Simulation summary

* MnCr2Co (space group P3m1, trigonal): GGA-PBEsol density of electronic states g(E) within roughly 0.2 eV on either side of the Fermi level 1.393 states/eV per atom, mean Fermi velocity ⟨vF⟩ 2.273 10⁵ m/s
* Y3Al2 (space group P42/mnm), +1.2% uniaxial strain along [001]: GGA-PBE volume per atom 26.1 Å^3/atom
* CuIn5Se8 (space group P-42m, tetragonal), +2% biaxial strain in the (001) plane, other dimensions held: GGA-PBEsol elastic strain energy 3.855 meV per atom, mean biaxial stress (tension positive) 1.320 GPa
* MnVAsSb (space group P3m1, trigonal): GGA-PBE computed E_gap 0.00 eV
* FeBC (space group P-6m2, hexagonal): GGA-PBE magnetic moment 0.91 Bohr magnetons per atom
* In4PO4I (space group C2/m, monoclinic), +1% uniaxial strain along [100]: r²SCAN volume per atom 19.0 Å^3/atom
* BaPbHfZrO6 (space group Pmmm, orthorhombic), -1% uniaxial strain along [010]: GGA-PBEsol volume per atom 14.2 Å^3/atom
* arsenic trisulfide (As2S3) (space group C2/m, monoclinic), on the lattice of As2Se3: GW (G0W0@PBE) computed direct band gap 1.322 eV; vs observed: unstrained As2S3 (phase not stated): smallest direct gap 2.9 eV (single crystal, optical absorption and reflectivity)